Simulation summary

[r²SCAN] Ti3NiRh2Ga3 (P-62m, hexagonal): electronic DOS at the Fermi energy = 0.21 per eV per atom